First-principles data

At the rVV10 level, W2Mo2S7Se [P3m1] ((0001) in-plane biaxial strain of +0.75%) shows a wavenumber of the lowest-lying optical phonon at the Brillouin zone centre (negative if imaginary) of 16.54 cm-1. At the PBEsol level, Nb2Pb [I4/mmm] shows a wavenumber of the lowest-lying optical phonon at the Brillouin zone centre (negative if imaginary) of 137.5 cm-1. At the PBEsol level, Ni2In3 [P-3m1] (+2% biaxial strain parallel to (11-20), zero out-of-plane strain) shows a wavenumber of the lowest-lying optical phonon at the Brillouin zone centre (negative if imaginary) of 101.9 cm-1. At the PBEsol+D3 level, K2AuH5 [I4mm] shows a wavenumber of the lowest-lying optical phonon at the Brillouin zone centre (negative if imaginary) of 90.63 cm-1.